1. amorphous InGaZnO₄, O atom (neighbours Ga at 1.85 Å (which has 3 O), Ga at 1.89 Å (4 O), In at 2.16 Å (5 O); 3.09 Å from the defect) at an O vacancy (charge +1; the missing O was bonded to 1 In, 1 Ga and 2 Zn; nearest metals Ga at 1.9 Å, Zn at 2.2 Å, Zn at 2.3 Å, In at 2.4 Å and Zn at 3.3 Å): HSE06 on r2SCAN geometries (remark: not checked against measurements; a learned potential made the glass; it may ionize in a larger cell; this form is never the stable one in HSE06) isotropic ¹⁷O hyperfine coupling -66.0 MHz, principal ¹⁷O hyperfine value (smallest in size) -56.6 MHz, principal ¹⁷O hyperfine value (middle in size) -57.0 MHz, principal ¹⁷O hyperfine value (largest in size) -84.4 MHz
2. gas-phase ion-pair formation e⁻ + TaCl(OMe) → TaCl⁻ + OCH3⁺ (rearranged) + e⁻: CCSD(T)//ωB97X-D3(BJ) (remark: not checked against measurements; a ground state's spin is unsure) thermochemical threshold energy at 0 K 11.45 eV
3. zinc-blende InP (F-43m), vacancy of In next to a vacancy of P, charge -1, spin 1/2, about C3v symmetry, nucleus: In with 3 P at 2.53 to 2.54 Å, with the most spin, mean of 3 alike: HSE06 hybrid DFT (remark: this charge is never the stable one; the isotropic part lacks core polarization) principal ¹¹⁵In hyperfine value (smallest in size) 266 MHz, principal ¹¹⁵In hyperfine value (middle in size) 268 MHz, principal ¹¹⁵In hyperfine value (largest in size) 425 MHz
4. Si, nearest-neighbor In(Si)–B(Si) pair, total magnetic moment 1 μB for q = -1 and 0 μB for q = -2: HISS + one-dimensional multiphonon theory with HSE06 coupling (remark: the pair isn't bound at some charges; from an extrapolated curve; other routes probably dominate; such values missed their lab check badly, and real capture can be far faster) direct multiphonon capture cross-section at 300 K (hole capture at charge -2) 8.8e-20 cm²
5. CH₂CHCH₂ adsorbed on the Si-precovered (13.7 nm⁻²), Co/Si-terminated (100) surface of CoSi, in-plane cell area 1.17 nm²: optB88-vdW//rev-vdW-DF2 (remark: the same calculation in rev-vdW-DF2 missed its lab check on clean surfaces; the surface itself rearranges; the layer rearranges into a higher form than its reference, and a lower one may exist) formation energy (against CH4(g) and H2(g)) 1.71 eV, change in adsorption energy from the clean surface (positive if weaker) -0.12 eV
6. unpassivated, adsorbate-free Si(001) surface, 2×1, reaction BH3(g) → BH2* + H* (dissociative adsorption) at neighbouring atoms of two dimers in one row (bare Ge and bare Ge), A = 2.36 nm² per surface cell: r2SCAN+rVV10 B-Ge distance at the transition state (a bond that the reaction forms) 2.09 Å, H-Ge distance at the transition state (a bond that the reaction forms) 1.62 Å, B-H distance at the transition state (a bond that the reaction breaks) 1.88 Å, lower bound on the transition state's imaginary frequency 427 cm-1
7. β-Si₃N₄(0001) at a coverage of 6.0 F nm⁻² plus 6.0 NH nm⁻², reaction Si* + F* + Ga(NMe2)3(g) → Si(NMe2)* + GaF(NMe2)2(g) at a top Si atom (originally bonded to 3 N and 1 F), surface area of 1.50 nm² per cell: rev-vdW-DF2//r2SCAN+rVV10 (remark: not checked against measurements) reaction energy of the ligand's uptake 0.23 eV
8. gaseous CHClI, name: chloroiodomethyl radical: ωB97M-V//ωB97X-D3(BJ) C 2p share of the extra electron's orbital in the relaxed anion 49 %, I 5p share of the extra electron's orbital in the relaxed anion 18 %, C 2s share of the extra electron's orbital in the relaxed anion 17 %, Cl 3p share of the extra electron's orbital in the relaxed anion 13 %, root-mean-square radius of the extra electron's orbital in the relaxed anion 1.8 Å
9. bare monoclinic WO3(001), ordered monolayer of the sulfonic acid C18H38O3S (R-SO3H → RSO3* + H*, R = octadecyl, H* on a surface anion), 3.69 molecules per nm², 2 per cell: rev-vdW-DF2 (remark: not checked against measurements) reaction energy per molecule (from the uncoated surface and the gas, negative if favourable) -2.71 eV, reaction energy per area (from the uncoated surface and the gas, negative if favourable) -10.0 eV/nm²
10. gaseous ZrCl4(NHMe2)⁻, doublet, anion of: tetrachloro(dimethylamine)zirconium: ωB97X-D3(BJ) Hirshfeld spin population on the dimethylamine ligand 0.05
11. NiSi (Pnma), S migration by the interstitial mechanism, at rest S takes a site of Ni and pushes that atom out, in the fastest direction, along [010]: r2SCAN + harmonic transition-state theory (remark: not checked against measurements; the small cell strains the saddle, raising its energy; the barrier within one plane is at rougher settings; one saddle of the network is mostly a move of host atoms, with an assumed prefactor; an unconverged hop may be higher; a lower path may have been missed; most of the impurity would be trapped at vacancies, so a measured diffusivity would be lower) log10 of the diffusivity in m²/s (100 °C) -26.0, log10 of the diffusivity in m²/s (400 °C) -17.5, log10 of the diffusivity in m²/s (800 °C) -13.5, activation energy of diffusion (Arrhenius slope at 400 °C) 1.42 eV, log10 of the diffusion prefactor D0 in m²/s (400 °C) -6.9
12. wurtzite AlN(0001) film sandwiched between O-terminated IrO₂(100) electrodes under short-circuit conditions, 8 cation planes thick, rutile IrO2 strained to fit the film, single domain, at the interface that the polarization points away from: r2SCAN+rVV10 (remark: not checked against measurements; an electrode reconstructed; an interface reacted) areal density of N-N bonds 2.4 per nm², shortest length of N-N bonds 1.37 Å, mean length of N-N bonds 1.39 Å